DFT results

monoclinic NpSc$_{2}$Ca$_{3}$N$_{6}$ (space group C2/m, no. 12) | r2SCAN shifted to the HSE06 gap | long-wavelength refractive index 2.58 | high-frequency dielectric constant 6.66 | optical constant n at 589 nm 2.75 | long-wavelength birefringence 0.148 | birefringence (λ = 589 nm) 0.190 | Abbe number V$_{d}$ 11
monoclinic C$_{10}$H$_{14}$ (space group P2$_{1}$/c, no. 14) | r2SCAN+rVV10 | electron density-of-states effective mass 5.4 m_0 | effective DOS N$_{c}$ (T = 300 K) 3.1e+20 cm⁻³ | E$_{CB2}$ − E$_{CB1}$ 0.00 eV | effective mass (holes) 3.1 m_0 | density of states effective mass of holes 5.8 m_0 | 300 K effective density of valence-band states N$_{V}$ 3.5e+20 cm⁻³